Simulation summary

Q: What does DFT (r2SCAN) give for an In atom (bonded to 5 O; 3.95 Å from the defect) at interstitial H (charge -1; as H on metal; nearest metals In at 1.7 Å, Zn at 1.8 Å, In at 2.1 Å, In at 3.3 Å and In at 3.4 Å) in amorphous In-Zn-O with In:Zn = 2:1 (remark: such values missed their lab check, which had only other elements; a learned potential made the glass; usually not the lowest form at this charge)?
A: The ¹¹⁵In nuclear quadrupole coupling constant (C_Q) is -246 MHz and the electric-field-gradient (EFG) asymmetry η is 0.42.

Q: What does HSE06 on r2SCAN geometries give for an In atom (bonded to 5 O; to 6 O without the defect; 2.44 Å from the defect) at an O vacancy (charge 0; the missing O was bonded to 3 In and 1 Ga; nearest metals In at 1.7 Å, Ga at 2.1 Å, In at 2.3 Å, In at 2.4 Å and Ga at 3.0 Å) in amorphous In-Ga-O with In:Ga = 1:2 (remark: such values missed their lab check, which had only other elements; a learned potential made the glass)?
A: The ¹¹⁵In nuclear quadrupole coupling constant (C_Q) is -259 MHz.

Q: What does r2SCAN with semicore states give for an In atom (bonded to 6 O at 2.12 to 2.19 Å) in amorphous indium gallium zinc oxide with an atomic ratio of In:Ga:Zn = 3:2:1 (defect-free, quenched sample 3) (remark: such values missed their lab check, which had only other elements; a learned potential made the glass; the sign means little, as η is near 1)?
A: The ¹¹⁵In nuclear quadrupole coupling constant (C_Q) is 91 MHz.

Q: What does HSE06 on r2SCAN geometries give for an In atom (bonded to 4 O; 2.95 Å from the defect) at interstitial H (charge -1; as H on metal; nearest metals In at 1.9 Å, In at 2.2 Å, Ga at 2.8 Å, Zn at 2.9 Å and In at 2.9 Å) in amorphous indium gallium zinc oxide with an atomic ratio of In:Ga:Zn = 3:1:1 (remark: such values missed their lab check, which had only other elements; a learned potential made the glass; usually not the lowest form at this charge)?
A: The ¹¹⁵In nuclear quadrupole coupling constant (C_Q) is 217 MHz.

Task: estimate the LAK on r2SCAN geometries result for an In atom (bonded to 4 O and 1 H; to 5 O without the defect; 2.13 Å from the defect) at two interstitial H from a split H2 (charge 0; as one H on metal and a hydroxyl; the metals nearest to either H are In at 1.9 Å, In at 2.1 Å, In at 2.6 Å, In at 2.6 Å and In at 3.1 Å) in amorphous In2O3 (remark: such values missed their lab check, which had only other elements; a learned potential made the glass; includes a lasting rearrangement of the glass; the sign means little, as η is near 1).
Answer: ¹¹⁵In nuclear quadrupole coupling constant (C_Q) 264 MHz

Task: estimate the r2SCAN with semicore states result for an In atom (bonded to 5 O at 2.06 to 2.30 Å) in amorphous indium gallium zinc oxide with an atomic ratio of In:Ga:Zn = 2:1:3 (defect-free, quenched sample 4) (remark: such values missed their lab check, which had only other elements; a learned potential made the glass).
Answer: ¹¹⁵In nuclear quadrupole coupling constant (C_Q) -286 MHz

Task: estimate the HSE06 on r2SCAN geometries result for an In atom (bonded to 6 O; 2.89 Å from the defect) at interstitial H (charge +1; as a hydroxyl; nearest metals In at 2.8 Å, In at 2.9 Å, In at 2.9 Å, In at 3.0 Å and In at 3.0 Å) in amorphous indium gallium zinc oxide with an atomic ratio of In:Ga:Zn = 10:1:1 (remark: such values missed their lab check, which had only other elements; a learned potential made the glass; includes a lasting rearrangement of the glass).
Answer: ¹¹⁵In nuclear quadrupole coupling constant (C_Q) 138 MHz

Q: What does HSE06 on r2SCAN geometries give for an In atom (neighbours O at 2.11, 2.16, 2.19 and 2.24 Å; H at 1.78 Å; nearest metal In at 3.17 Å; 1.78 Å from the defect) at an O vacancy holding two H (charge +2; as one H on metal and a hydroxyl; the missing O was bonded to 3 In; nearest metals In at 2.0 Å, In at 2.3 Å, In at 2.7 Å, Zn at 2.8 Å and In at 3.5 Å) in amorphous In-Zn-O with In:Zn = 5:1 (remark: such values missed their lab check, which had only other elements; a learned potential made the glass)?
A: The ¹¹⁵In nuclear quadrupole coupling constant (C_Q) is -290 MHz and the electric-field-gradient (EFG) asymmetry η is 0.43.

Q: What does LAK on r2SCAN geometries give for an In atom (with a share of the trapped electrons; neighbours O at 2.11, 2.18, 2.24, 2.33 and 2.38 Å; nearest metal Ga at 2.65 Å; 1.95 Å from the defect) at an O vacancy with one H 2.9 Å away (charge -1; as H on metal; the missing O was bonded to 2 In, 1 Ga and 1 Zn; the metals nearest to the vacant site are Ga at 1.6 Å, In at 1.9 Å, Zn at 2.3 Å, In at 2.3 Å and Zn at 3.0 Å) in amorphous indium gallium zinc oxide with an atomic ratio of In:Ga:Zn = 2:1:1 (remark: such values missed their lab check, which had only other elements; a learned potential made the glass; it may ionize in a larger cell; metals trap two of the electrons, and in HSE06 such forms are almost never as stable as charge +1)?
A: The ¹¹⁵In nuclear quadrupole coupling constant (C_Q) is -181 MHz and the electric-field-gradient (EFG) asymmetry η is 0.49.

Task: estimate the LAK on r2SCAN geometries result for an In atom (bonded to 6 O; 3.94 Å from the defect) at an O vacancy (charge 0; the missing O was bonded to 3 In and 1 Ga; nearest metals In at 1.5 Å, In at 2.4 Å, Ga at 2.5 Å, In at 2.6 Å and In at 2.8 Å) in amorphous In-Ga-O with In:Ga = 3:1 (remark: such values missed their lab check, which had only other elements; a learned potential made the glass; it may ionize in a larger cell; includes a lasting rearrangement of the glass).
Answer: ¹¹⁵In nuclear quadrupole coupling constant (C_Q) 171 MHz

Q: What does LAK on r2SCAN geometries give for an In atom (bonded to 6 O at 2.11 to 2.24 Å) in amorphous indium gallium zinc oxide with an atomic ratio of In:Ga:Zn = 2:3:1 (defect-free, quenched sample 6) (remark: such values missed their lab check, which had only other elements; a learned potential made the glass)?
A: The ¹¹⁵In nuclear quadrupole coupling constant (C_Q) is -114 MHz.

Task: estimate the LAK on r2SCAN geometries result for an In atom (bonded to 5 O; to 6 O without the defect; 2.35 Å from the defect) at an O vacancy with one H 3.6 Å away (charge -1; as H on metal; the missing O was bonded to 1 In and 3 Zn; the metals nearest to the vacant site are In at 2.0 Å, Zn at 2.1 Å, In at 2.4 Å, In at 2.6 Å and Zn at 3.1 Å) in amorphous In-Zn oxide (In:Zn = 1:1) (remark: such values missed their lab check, which had only other elements; a learned potential made the glass; it may ionize in a larger cell; metals trap two of the electrons, and in HSE06 such forms are almost never as stable as charge +1).
Answer: ¹¹⁵In nuclear quadrupole coupling constant (C_Q) 217 MHz

Q: What does HSE06 on r2SCAN geometries give for an In atom (neighbours O at 2.05, 2.06, 2.07, 2.09 and 2.52 Å; nearest metal Zn at 3.18 Å; 2.58 Å from the defect) at interstitial H (charge +1; as a hydroxyl; nearest metals In at 2.6 Å, In at 2.7 Å, In at 2.8 Å, In at 2.9 Å and Ga at 3.1 Å) in amorphous indium gallium zinc oxide with an atomic ratio of In:Ga:Zn = 4:2:3 (remark: such values missed their lab check, which had only other elements; a learned potential made the glass)?
A: The ¹¹⁵In nuclear quadrupole coupling constant (C_Q) is 172 MHz and the electric-field-gradient (EFG) asymmetry η is 0.26.

Task: estimate the DFT (r2SCAN) result for an In atom (bonded to 4 O; 3.48 Å from the defect) at interstitial H (charge -1; as H on metal; nearest metals Zn at 1.6 Å, Ga at 2.9 Å, In at 3.0 Å, Zn at 3.0 Å and In at 3.5 Å) in amorphous indium gallium zinc oxide with an atomic ratio of In:Ga:Zn = 2:1:2 (remark: such values missed their lab check, which had only other elements; a learned potential made the glass; usually not the lowest form at this charge).
Answer: ¹¹⁵In nuclear quadrupole coupling constant (C_Q) 261 MHz and electric-field-gradient (EFG) asymmetry η 0.45

Task: estimate the LAK on r2SCAN geometries result for an In atom (bonded to 6 O at 2.10 to 2.42 Å) in amorphous In-Ga-O with In:Ga = 2:1 (defect-free, quenched sample 5) (remark: such values missed their lab check, which had only other elements; a learned potential made the glass).
Answer: ¹¹⁵In nuclear quadrupole coupling constant (C_Q) 192 MHz

Task: estimate the LAK on r2SCAN geometries result for an In atom (bonded to 5 O; 3.43 Å from the defect) at an O vacancy with one H 4.2 Å away (charge -1; as H on metal; the missing O was bonded to 2 In and 1 Zn; the metals nearest to the vacant site are In at 1.6 Å, In at 1.8 Å, Zn at 2.2 Å, Zn at 2.6 Å and In at 3.4 Å) in InGaZnO4 (amorphous, low density, 5.24 g/cm³) (remark: such values missed their lab check, which had only other elements; a learned potential made the glass; metals trap two of the electrons, and in HSE06 such forms are almost never as stable as charge +1).
Answer: ¹¹⁵In nuclear quadrupole coupling constant (C_Q) 102 MHz

Q: What does LAK on r2SCAN geometries give for an In atom (bonded to 6 O at 2.12 to 2.43 Å) in amorphous In-Zn-O with In:Zn = 1:2 (defect-free, quenched sample 7) (remark: such values missed their lab check, which had only other elements; a learned potential made the glass)?
A: The ¹¹⁵In nuclear quadrupole coupling constant (C_Q) is 132 MHz.

Q: What does LAK on r2SCAN geometries give for an In atom (bonded to 6 O; 3.64 Å from the defect) at interstitial H (charge -1; as H on metal; nearest metals In at 1.8 Å, Ga at 2.9 Å, Ga at 3.0 Å, Ga at 3.2 Å and Ga at 3.3 Å) in amorphous In-Ga-O with In:Ga = 1:1 (remark: such values missed their lab check, which had only other elements; a learned potential made the glass; usually not the lowest form at this charge)?
A: The ¹¹⁵In nuclear quadrupole coupling constant (C_Q) is 178 MHz.

Q: What does LAK on r2SCAN geometries give for an In atom (bonded to 6 O at 2.10 to 2.32 Å) in amorphous In-Zn oxide (In:Zn = 1:5) (defect-free, quenched sample 6) (remark: such values missed their lab check, which had only other elements; a learned potential made the glass)?
A: The ¹¹⁵In nuclear quadrupole coupling constant (C_Q) is 177 MHz.

Q: What does r2SCAN with semicore states give for an In atom (bonded to 7 O at 2.09 to 2.50 Å) in amorphous indium gallium zinc oxide with an atomic ratio of In:Ga:Zn = 4:1:1 (defect-free, quenched sample 6) (remark: such values missed their lab check, which had only other elements; a learned potential made the glass)?
A: The ¹¹⁵In nuclear quadrupole coupling constant (C_Q) is -250 MHz.

Q: What does LAK on r2SCAN geometries give for an In atom (bonded to 4 O at 2.01 to 2.11 Å) in amorphous In-Ga-Zn oxide (In:Ga:Zn = 1:3:6) (defect-free, quenched sample 7) (remark: such values missed their lab check, which had only other elements; a learned potential made the glass)?
A: The ¹¹⁵In nuclear quadrupole coupling constant (C_Q) is -269 MHz.